{"formula": "InGaZnO₄", "sg": "P2/m", "case": "pair made of a F dopant on an O site and a Li dopant on a Zn site, Ga and Zn ordered in rows, charge +2, spin 1, on the O site with 3 In and 1 Zn at a mean 2.12 Å, about C1 symmetry", "xc": "DD-PBE0 on HSE06 geometries", "net spin on all the F atoms [electrons]": 0.01, "net spin on all the Ga atoms [electrons]": -0.04, "net spin on all the In atoms [electrons]": -0.01, "net spin on all the Li atoms [electrons]": -0.01, "net spin on all the O atoms [electrons]": 2.03, "net spin on all the Zn atoms [electrons]": 0.01}
{"formula": "a-HfO₂ (6.7 OH/nm²)", "case": "Cl atom (bonded to Ta) of intact adsorbed TaCl5, 0.84 nm⁻² coverage", "xc": "HSE06 ΔSCF on r²SCAN+rVV10 geometries", "remark": "not checked against measurements; one small patch, and a learned potential made the glass; a bond of the surface opens", "core-level Cl 2p3/2 binding-energy shift (relative to Cl bonded to Ta in gaseous TaCl5, 2.27 Å from its heavy neighbour) [eV]": -2.50}
{"formula": "Ga₂O₃ in the amorphous state", "case": "Ga atom (bonded to 4 O; 3.04 Å from the defect) at an O vacancy (charge +2; the missing O was bonded to 3 Ga; nearest metals Ga at 2.3 Å, Ga at 2.4 Å, Ga at 2.7 Å, Ga at 3.0 Å and Ga at 3.3 Å)", "xc": "LAK on r²SCAN geometries", "remark": "such values missed their lab check; a learned potential made the glass", "quadrupole coupling C_Q of ⁷¹Ga [MHz]": 29.1}
{"formula": "Rh(CH₂CHCH₂)₃* → Rh(CH₂CHCH₂)₂* + CH₂CHCH₂* on Rh(111) precovered with 12.7 H atoms/nm²", "case": "A = 1.57 nm²", "xc": "rev-vdW-DF2", "remark": "DFT didn't follow the whole path", "Rh-C distance in the transition state (breaking bond) [Å]": 2.80, "magnitude of the transition state's imaginary frequency (rigid slab) [cm-1]": 61, "net Bader charge on the adsorbate in the transition state [e]": 0.37, "zero-point correction to the forward barrier [eV]": -0.04}